Calculated properties

r2SCAN meta-GGA gives TiNbN2 (space group R-3m) a computed electronic band gap of 0.0 eV.
DFT (PBE) predicts that a (001)-oriented La3Sn surface (space group I4/mmm, tetragonal) has a surface energy γ of 0.7 J m⁻².